First-principles data

DFT (PBEsol) predicts that tetragonal SiS2 has an elastic tensor component C44 of 32.55 GPa, a ν_VRH of 0.212, a v_L (polycrystal) of 4.744 km s⁻¹, a transverse wave speed c_T in a polycrystalline solid of 2.867 km s⁻¹ and a Debye temperature Θ_D from the average sound velocity of 338.5 K. DFT (PBEsol) gives AlGaTe3 (space group Pmm2) (2 + 2 superlattice) a directional harmonic mean hole mass ⟨1/m_h*⟩⁻¹ of 0.328 m_e and a median photon energy hν for optical transitions of 4.227 eV. HSE06 hybrid DFT predicts that tetragonal KAu2P (space group I-42d, no. 122) (remark: doubtful) has a mean atomic volume of 32 Å³/atom. HSE06 hybrid DFT gives tetragonal MgIr2CoC (space group P4/mmm, no. 123) (remark: doubtful: it includes the strain energy of another functional's geometry) a formation energy of -0.2 eV/atom. HSE06 hybrid DFT predicts that hexagonal YSiGe (space group P6/mmm, no. 191) (superlattice with 1/1 periodicity) has a calculated bandgap energy of 0.0 eV. DFT-LDA predicts that HfMoTa2O8 (space group P2/m) (1 + 1 superlattice) (remark: doubtful: it includes the strain energy of another functional's geometry) has a formation energy of -2.9 eV/atom. DFT (PBEsol) gives rhombohedral Cu2ScAlO4 (space group R-3m, no. 166) (superlattice with 1/1 periodicity) an extinction coefficient at 193 nm of 0.917 and a long-wavelength index of refraction (isotropic average) of 2.430. SevenNet-0 (machine-learned potential) predicts that Y2Ni2Cu2ZnCd (space group Pm) (1 + 1 superlattice) has an arithmetic mean of the Voigt and Reuss shear moduli of 23.25 GPa, a Hill Young's modulus E_H of 63.14 GPa, a ν_VRH of 0.358, a v_L (polycrystal) of 3.890 km s⁻¹, a transverse wave speed c_T in a polycrystalline solid of 1.829 km s⁻¹ and a Debye temperature Θ_D from the average sound velocity of 234.2 K. vdW-DF3-opt1 predicts that monoclinic LiTlBr2Cl2 (space group Cm, no. 8) (superlattice with 1/1 periodicity) has a mean atomic volume of 25 Å³/atom. r2SCAN meta-GGA gives cubic PtSe2 (space group Pa-3, no. 205) a formation energy of -0.2 eV/atom. HSE06 hybrid DFT predicts that MgLa2CoCd (space group P4/mmm) has a N(E) within ~0.4 eV of E_F of 0.612 states/eV per atom. DFT (PBEsol) predicts that HgBiAs (space group R3m) has a N(E) within ~0.4 eV of E_F of 0.329 states/eV per atom. MACE-MPA-0 (machine-learned potential) gives tetragonal CrRu2ZnGa (space group P4/mmm, no. 123) (superlattice with 1/1 periodicity) a bulk modulus B_0 of 183 GPa. DFT (PBEsol) gives triclinic ZnSnGePAs (space group P1, no. 1) a mean atomic volume of 21 Å³/atom. OFR2 predicts that orthorhombic V3Ru (space group Cmcm, no. 63) has a N(E) within ~0.4 eV of E_F of 0.709 states/eV per atom. MACE-MPA-0 (machine-learned potential) gives Hf2Zr2MnFe3 (space group P4mm) (2 + 2 superlattice) a bulk modulus B_0 of 139 GPa. r2SCAN+rVV10 gives cubic TaRu2In (space group Fm-3m, no. 225) a calculated bandgap energy of 0.0 eV. DFT (PBEsol) gives MgZn3Hg2TeSSe4 (space group Cm) (2 + 2 superlattice) a formation energy of -0.5 eV/atom. HSE06 hybrid DFT gives trigonal AgGaS2 (space group P3m1, no. 156) an electron effective mass m* of 0.34 m_e. r2SCAN meta-GGA predicts that trigonal Ba2H2O2BrCl (space group P3m1, no. 156) (superlattice with 1/1 periodicity) has a mean atomic volume of 23 Å³/atom. r2SCAN+D3(BJ) predicts that hexagonal WNbSe4 (space group P-6m2, no. 187) has a ρ of 7.717 g/cm3, an average nearest-neighbor distance of 2.562 Å, an a of 3.376 Å, a cell length c of 12.92 Å and a Se–neighbour distance averaged over the 3 closest atoms of 2.562 Å. SevenNet-0 (machine-learned potential) predicts that orthorhombic Pt10CdIn (space group Cmmm, no. 65) (superlattice with 1/1 periodicity) has a bulk modulus B_0 of 204 GPa. DFT (PBEsol) gives PbMgSnSe3 (space group P3m1) a ρ of 6.458 g/cm3, an average nearest-neighbor distance of 2.882 Å, an a of 4.134 Å, a cell length c of 10.20 Å and a Se–neighbour distance averaged over the 6 closest atoms of 2.934 Å. PET-OMat-S (machine-learned potential) gives cubic Sr2Au (space group Fm-3m, no. 225) a formation energy of -0.5 eV/atom.